Calculated properties

| Crystal | Symmetry | Theory | Theoretical minimum direct energy gap [eV] |
|---|---|---|---|
| monoclinic ordered Mg0.25Cd0.25Zn0.5Se0.5S0.5 | No. 5 | HISS | 3.244 |